[rev-vdW-DF2] *PH₂ → *PH + *H on the Al/Co-terminated CoAl(110) facet: d(P–H) at the transition state for the bond being cleaved = 1.79 angstrom, modulus of the imaginary harmonic frequency of the transition structure on a rigid slab = 208 cm⁻¹, q_Bader(ads) at the TS = -0.56 e, ZPVE correction to the forward barrier height = -0.11 eV
[rev-vdW-DF2] bond scission of adsorbed PH₃ that gives PH₂* and H* on rhodium (111) (remark: the saddle is mainly another motion than the bond's breaking): d(P–H) at the transition state for the bond being cleaved = 1.44 angstrom, modulus of the imaginary harmonic frequency of the transition structure on a rigid slab = 87 cm⁻¹, q_Bader(ads) at the TS = 0.24 e, ZPVE correction to the forward barrier height = -0.03 eV
[rev-vdW-DF2] decomposition of the PH adsorbate to H and P adatoms on mixed Co/Si-terminated CoSi(100): d(P–H) at the transition state for the bond being cleaved = 1.95 angstrom, modulus of the imaginary harmonic frequency of the transition structure on a rigid slab = 285 cm⁻¹, q_Bader(ads) at the TS = -0.60 e, ZPVE correction to the forward barrier height = -0.03 eV
[rev-vdW-DF2] dissociation of adsorbed PH₃ into PH₂* and H* on Al-terminated RuAl(100) (remark: further bonds break past the saddle): d(P–H) at the transition state for the bond being cleaved = 3.55 angstrom, modulus of the imaginary harmonic frequency of the transition structure on a rigid slab = 133 cm⁻¹, q_Bader(ads) at the TS = -1.79 e, ZPVE correction to the forward barrier height = -0.10 eV
[rev-vdW-DF2] surface reaction PH(ads) → H(ads) + P(ads) on hexagonal MoSi₂(101̄1) with Si termination: d(P–H) at the transition state for the bond being cleaved = 1.69 angstrom, modulus of the imaginary harmonic frequency of the transition structure on a rigid slab = 345 cm⁻¹, q_Bader(ads) at the TS = -0.90 e